First-principles data

trigonal Ta$_6$S$_{11}$Br (P3), far configuration; HSE06+D3(BJ) (remark: doubtful: it includes the strain energy of another functional's geometry); binding energy E$_b$ of the defect pair (negative for attraction): -0.373 eV